Task: estimate the r²SCAN result for Ag3Zr3S8 (R-3m).
Answer: formation energy -1.17 eV atom⁻¹

Task: estimate the r²SCAN result for LiUTiS4 (Imma).
Answer: formation energy -1.69 eV atom⁻¹